At the HSE06 hybrid DFT level, an interstitial Fe atom (Feᵢ) in gallium(III) arsenide (uncharged, 2 unpaired e⁻) shows a shortest Fe–Ga distance around Fe (×4) of 2.50 Å, a Fe–Ga bond-stretching stiffness for each of the 4 Ga atoms closest to Fe of 2.5 eV/Å², a shortest Fe–As distance around Fe (×6) of 2.85 Å and a Fe–As bond-stretching stiffness for each of the 6 As atoms closest to Fe of 1.1 eV/Å².